Calculations on Hf3Co6P5 (space group Pmmn, #59) with r2SCAN meta-GGA yield a total spin mag. moment incl. SO coupling of 0.83 μB per formula unit.

Calculations on La5Pt (space group Cm, #8) with r2SCAN meta-GGA yield a total spin mag. moment incl. SO coupling of 0.16 μB per formula unit.

With r2SCAN+rVV10, we obtain for Y4CBi2 (space group I4/mmm, #139) a total spin mag. moment incl. SO coupling of 0.63 μB per formula unit.

Calculations on TaV5Mo2 (space group I4/mmm, #139) with r2SCAN meta-GGA yield a total spin mag. moment incl. SO coupling of 2.00 μB per formula unit.

With r2SCAN+rVV10, we obtain for Y5Ga2Sb2 (space group Cmce) a total spin mag. moment incl. SO coupling of 0.96 μB per formula unit.

Calculations on Y2Hf3Ge4 (space group P4_12_12, #92) with r2SCAN meta-GGA yield a total spin mag. moment incl. SO coupling of 0.39 μB per formula unit.

With r2SCAN meta-GGA, we obtain for SrPa4O10 (space group I4/mmm, #139) a total spin mag. moment incl. SO coupling of 1.23 μB per formula unit.

Calculations on Cr5Ta3N4 (space group P4mm) with r2SCAN meta-GGA yield a total spin mag. moment incl. SO coupling of 1.53 μB per formula unit.

With r2SCAN meta-GGA, we obtain for Rb6PbF12 (space group R-3) a total spin mag. moment incl. SO coupling of 2.00 μB per formula unit.

With r2SCAN meta-GGA, we obtain for Sr6PdAu (space group R-3, #148) a total spin mag. moment incl. SO coupling of 0.42 μB per formula unit.

With r2SCAN meta-GGA, we obtain for Ta3Mn4Al (space group P4/mmm) a total spin mag. moment incl. SO coupling of 5.58 μB per formula unit.

With r2SCAN meta-GGA, we obtain for NiPt2Cu4 (space group P1) a total spin mag. moment incl. SO coupling of 0.51 μB per formula unit.

Calculations on K2CdPu3O12 (space group P2/c, #13) with r2SCAN meta-GGA yield a total spin mag. moment incl. SO coupling of 3.82 μB per formula unit.

Calculations on SrMg2IrGa (space group P4/mmm, #123) with r2SCAN meta-GGA yield a total spin mag. moment incl. SO coupling of 0.26 μB per formula unit.

With r2SCAN meta-GGA, we obtain for Bi3Cu2Sb3O14 (space group R-3m, #166) a total spin mag. moment incl. SO coupling of 1.99 μB per formula unit.

With r2SCAN meta-GGA, we obtain for Hf3Pd2Zn7 (space group R-3m) a total spin mag. moment incl. SO coupling of 2.28 μB per formula unit.

With r2SCAN meta-GGA, we obtain for Zr4AuInC2 (space group P-6m2, #187) a total spin mag. moment incl. SO coupling of 0.57 μB per formula unit.

With r2SCAN meta-GGA, we obtain for Y4AuN3 (space group P6_3/mmc, #194) a total spin mag. moment incl. SO coupling of 1.07 μB per formula unit.

With r2SCAN meta-GGA, we obtain for MgTa4Ru5 (space group P4/mmm, #123) a total spin mag. moment incl. SO coupling of 0.90 μB per formula unit.

Calculations on Ta2Ni3Ru3 (space group Pmmm) with r2SCAN meta-GGA yield a total spin mag. moment incl. SO coupling of 0.27 μB per formula unit.

Calculations on Mn2AuGe2 (space group Pmma, #51) with r2SCAN meta-GGA yield a total spin mag. moment incl. SO coupling of 3.20 μB per formula unit.

With r2SCAN meta-GGA, we obtain for Cs5Ac2F12 (space group C2/m, #12) a total spin mag. moment incl. SO coupling of 0.88 μB per formula unit.

With r2SCAN meta-GGA, we obtain for Y2Sc4Au3C3 (space group C2/c, #15) a total spin mag. moment incl. SO coupling of 1.37 μB per formula unit.

Calculations on TaFe2B2 (space group P21/m) with r2SCAN meta-GGA yield a total spin mag. moment incl. SO coupling of 0.72 μB per formula unit.

With r2SCAN meta-GGA, we obtain for U4As3N4 (space group Amm2, #38) a total spin mag. moment incl. SO coupling of 4.97 μB per formula unit.

Calculations on YCrOTe2 (space group C2/m) with r2SCAN meta-GGA yield a total spin mag. moment incl. SO coupling of 3.12 μB per formula unit.

With r2SCAN meta-GGA, we obtain for Y8PtCu2 (space group C2/m, #12) a total spin mag. moment incl. SO coupling of 0.59 μB per formula unit.

Calculations on La6SnGe (space group P4/mmm, #123) with r2SCAN meta-GGA yield a total spin mag. moment incl. SO coupling of 1.24 μB per formula unit.

Calculations on WNi8 (space group I4/mmm, #139) with r2SCAN meta-GGA yield a total spin mag. moment incl. SO coupling of 1.61 μB per formula unit.

With r2SCAN meta-GGA, we obtain for BaSr2BiO6 (space group P2_1/c, #14) a total spin mag. moment incl. SO coupling of 1.00 μB per formula unit.

Calculations on FrNa4Hg3F12 (space group Im-3) with r2SCAN meta-GGA yield a total spin mag. moment incl. SO coupling of 0.96 μB per formula unit.

Calculations on PbU2S5 (space group P2_1/c, #14) with r2SCAN meta-GGA yield a total spin mag. moment incl. SO coupling of 3.77 μB per formula unit.